Simulation summary

sapphire (Al2O3), Sb-for-Al substitution, charge 0, atom: Sb with 6 O at 2.12 to 2.25 Å, part of the defect
functional: PBEsol ΔSCF on r²SCAN geometries
remark: such values missed their lab check, which had only other elements
ΔEB(Sb 3d) relative to Sb_Al (q = +2): -2.66 eV

rutile SnO2 (space group P4_2/mnm), complex formed by a Sb-for-Sn substitution and an In-for-Sn substitution, charge 0, atom: Sb with 6 O at 1.96 to 2.01 Å, part of the defect
functional: HSE06 ΔSCF on r²SCAN geometries
remark: such values missed their lab check, which had only other elements
ΔEB(Sb 3d) relative to Sb_Sn (q = +1): -0.51 eV